{"formula": "amorphous Al2O3 on an amorphous InGa3Zn2O8 substrate", "case": "O atom (bonded to 1 H at 1.00 Å, 1 Al at 1.74 Å and 1 In at 2.13 Å; bonded to the added H; 2.1 Å into the amorphous InGa3Zn2O8 from the interface) at N on O's site with added H (charge +6; 1.6 Å into the amorphous InGa3Zn2O8 from the interface) in a stack", "xc": "HSE06 ΔSCF", "remark": "atoms' shifts narrowly missed their lab check; one small model of the interface; includes a wider rearrangement of the stack; an unsure alignment", "core-level shift (CLS) of O 1s from its mean binding energy inside the pristine (defect-free) amorphous InGa3Zn2O8 [eV]": 1.89}
{"formula": "amorphous Al2O3 on an amorphous SiO2 substrate", "case": "O atom (bonded to 1 Si at 1.66 Å and 2 Al at 1.79 to 1.93 Å; 3.3 Å from the defect's centre; 0.2 Å into the amorphous Al2O3 from the interface) at an O vacancy with added 2 H (charge 0; 0.8 Å into the amorphous Al2O3 from the interface) in a stack", "xc": "PBEsol ΔSCF on HSE06 geometries", "remark": "atoms' shifts narrowly missed their lab check; one small model of the interface", "core-level shift (CLS) of O 1s from its mean binding energy inside the pristine (defect-free) amorphous Al2O3 [eV]": 0.24, "O 1s binding energy shift due to initial-state effects, relative to the line averaged over the interior of the amorphous Al2O3 before the defect is introduced [eV]": 0.06, "final-state shift ΔE_FS(O 1s) vs. the mean line inside a-Al2O3 without the defect [eV]": 0.18}
{"formula": "In-Ga-Zn oxide (amorphous, 4:1:1 metal atomic ratio)", "case": "O atom (neighbours Ga at 1.93 Å (which has 4 O), Ga at 2.08 Å (4 O), In at 2.13 Å (6 O), In at 2.21 Å (6 O); 2.58 Å from the defect) at interstitial H (charge -1; as H on metal; nearest metals Ga at 1.6 Å, In at 2.8 Å, In at 3.1 Å, In at 3.3 Å and Ga at 3.3 Å)", "xc": "LAK ΔSCF on r2SCAN geometries", "remark": "not checked against measurements; a learned potential made the glass; usually not the lowest form at this charge; without the cell's charged background, about 0.2 eV higher per unit of positive charge", "E_B(O 1s) − ⟨E_B(O 1s, defect-free film)⟩ [eV]": -0.11}
{"formula": "indium zinc oxide (amorphous, 1 In per 1 Zn)", "case": "O atom (neighbours Zn at 1.92 Å (which has 4 O), Zn at 2.01 Å (4 O), In at 2.22 Å (5 O), In at 2.27 Å (6 O)), defect-free, quenched sample 7", "xc": "HSE06 ΔSCF on r2SCAN geometries", "remark": "not checked against measurements; a learned potential made the glass", "E_B(O 1s) − ⟨E_B(O 1s, defect-free film)⟩ [eV]": -0.24}
{"formula": "indium zinc oxide (amorphous, 1 In per 3 Zn)", "case": "O atom (neighbours Zn at 2.00 Å (which has 3 O), Zn at 2.04 Å (4 O), In at 2.12 Å (5 O), In at 2.17 Å (6 O); 2.07 Å from the defect) at an O vacancy holding one H (charge +1; as H on metal; the missing O was bonded to 3 In and 1 Zn; nearest metals In at 2.0 Å, In at 2.3 Å, Zn at 2.6 Å, In at 2.7 Å and In at 3.6 Å)", "xc": "r2SCAN ΔSCF", "remark": "not checked against measurements; a learned potential made the glass; without the cell's charged background, about 0.2 eV higher per unit of positive charge", "E_B(O 1s) − ⟨E_B(O 1s, defect-free film)⟩ [eV]": 0.21}
{"formula": "monoclinic HfO2(001) hydroxylated to 7.6 bridged OH groups/nm²", "case": "O atom (bonded to Ru, and to Hf of the surface) of intact adsorbed RuO4, coverage 0.95 per nm²", "xc": "HSE06 ΔSCF on r2SCAN+rVV10 geometries", "remark": "not checked against measurements; less sure, as electrons probably drifted into a level that the hole pulls down", "O 1s core-level shift (CLS) from the line of O bound to Ru in gas-phase RuO4 [eV]": -2.16}
{"formula": "Si(110) with an overlayer of SiO2", "case": "O atom (bonded to 2 Si at 1.62 Å with an angle of 127°; 2.2 Å from the defect's centre; 5.3 Å into the amorphous SiO2 from the interface) at a Si dangling bond (backed by three O) with added Cl (charge 0; 4.6 Å into the amorphous SiO2 from the interface) in a stack", "xc": "HSE06 ΔSCF", "remark": "atoms' shifts narrowly missed their lab check; one small model of the interface", "core-level shift (CLS) of O 1s from its mean binding energy inside the pristine (defect-free) amorphous SiO2 [eV]": 0.02}
{"formula": "a-Al2O3 on monolayer WSe2", "case": "O atom (bonded to 2 Al at 1.74 to 1.84 Å with an angle of 106°; 0.0 Å from the defect's centre; 1.4 Å into the amorphous Al2O3 from the interface) at an O dangling bond (backed by one Al) (charge -1; 1.4 Å into the amorphous Al2O3 from the interface) in a stack", "xc": "r2SCAN ΔSCF on HSE06+D3(BJ) geometries", "remark": "atoms' shifts narrowly missed their lab check; one small model of the interface; includes a wider rearrangement of the stack; a bond of the stack has broken", "core-level shift (CLS) of O 1s from its mean binding energy inside the pristine (defect-free) amorphous Al2O3 [eV]": -2.29}
{"formula": "amorphous Ga2O3", "case": "O atom (neighbours Ga at 1.83 Å (which has 4 O), Ga at 1.93 Å (5 O), Ga at 1.97 Å (4 O); 3.03 Å from the defect) at an O vacancy (charge 0; the missing O was bonded to 3 Ga; nearest metals Ga at 1.4 Å, Ga at 1.7 Å, Ga at 2.3 Å, Ga at 3.3 Å and Ga at 3.4 Å)", "xc": "LAK ΔSCF on r2SCAN geometries", "remark": "not checked against measurements; a learned potential made the glass; includes a lasting rearrangement of the glass", "E_B(O 1s) − ⟨E_B(O 1s, defect-free film)⟩ [eV]": -0.54}
{"formula": "In-Ga-Zn oxide (amorphous, 3:2:1 metal atomic ratio)", "case": "O atom (neighbours Ga at 1.81 Å (which has 4 O), Ga at 1.87 Å (4 O), Ga at 1.99 Å (5 O); 3.29 Å from the defect) at an O vacancy holding one H (charge +1; as H on metal; the missing O was bonded to 2 In and 1 Ga; nearest metals In at 1.9 Å, In at 2.1 Å, Ga at 2.7 Å, Ga at 3.1 Å and Ga at 3.4 Å)", "xc": "HSE06 ΔSCF on r2SCAN geometries", "remark": "not checked against measurements; a learned potential made the glass; without the cell's charged background, about 0.2 eV higher per unit of positive charge", "E_B(O 1s) − ⟨E_B(O 1s, defect-free film)⟩ [eV]": 0.43}
{"formula": "C-type Y2O3", "case": "H_i–Ge_Y complex, charge 0, on the Y site with 6 O at 2.28 Å, atom: O with 3 Y at 2.14 to 2.25 Å, 2.7 Å from the defect", "xc": "HSE06 ΔSCF on r2SCAN geometries", "remark": "such values missed their lab check", "O 1s core-level shift relative to the perfect crystal [eV]": -0.72}
{"formula": "In-Ga-Zn oxide (amorphous, 1:1:4 metal atomic ratio)", "case": "O atom (neighbours Ga at 1.81 Å (which has 4 O), Zn at 1.95 Å (4 O), Zn at 1.95 Å (4 O)), defect-free, quenched sample 5", "xc": "r2SCAN ΔSCF", "remark": "not checked against measurements; a learned potential made the glass", "E_B(O 1s) − ⟨E_B(O 1s, defect-free film)⟩ [eV]": -0.35}
{"formula": "bare Si(111) reconstructed 2×2 with adatoms and rest atoms", "case": "O atom (bonded to C, and to Si of the surface; accepting an H bond from O) of intact adsorbed acetylacetone (enol), coverage 0.65 per nm²", "xc": "PBEsol ΔSCF on r2SCAN+rVV10 geometries", "remark": "not checked against measurements; the real surface's full reconstruction is left out; at best metastable, as a reacted form is lower", "O 1s core-electron binding energy (CEBE) shift referenced to O attached to C in an isolated Hacac molecule [eV]": -0.50}
{"formula": "amorphous In2O3", "case": "O atom (neighbours In at 2.08 Å (which has 5 O), In at 2.16 Å (6 O), In at 2.20 Å (4 O), In at 2.24 Å (5 O); 2.52 Å from the defect) at interstitial H (charge -1; as H on metal; nearest metals In at 1.9 Å, In at 2.0 Å, In at 2.9 Å, In at 3.3 Å and In at 3.4 Å)", "xc": "HSE06 ΔSCF on r2SCAN geometries", "remark": "not checked against measurements; a learned potential made the glass; the structure isn't a minimum in HSE06; usually not the lowest form at this charge; without the cell's charged background, about 0.2 eV higher per unit of positive charge", "E_B(O 1s) − ⟨E_B(O 1s, defect-free film)⟩ [eV]": 0.14}
{"formula": "indium gallium oxide (amorphous, 1 In per 1 Ga)", "case": "O atom (neighbours Ga at 1.83 Å (which has 4 O), Ga at 2.01 Å (6 O), In at 2.11 Å (5 O)), defect-free, quenched sample 5", "xc": "r2SCAN ΔSCF", "remark": "not checked against measurements; a learned potential made the glass", "E_B(O 1s) − ⟨E_B(O 1s, defect-free film)⟩ [eV]": -0.19}
{"formula": "clean Ge(100)-p(2×2) with buckled dimers", "case": "O atom (bonded to C; one of 2 alike) of intact adsorbed CoCp(CO)2, coverage 0.78 per nm²", "xc": "r2SCAN ΔSCF on r2SCAN+rVV10 geometries", "remark": "not checked against measurements; less sure, as electrons probably drifted into a level that the hole pulls down", "core-level O 1s binding-energy shift (relative to O bonded to C in gaseous CoCp(CO)2) [eV]": -0.33, "final-state (screening) part of the O 1s shift (relative to O bonded to C in gaseous CoCp(CO)2) [eV]": -1.99}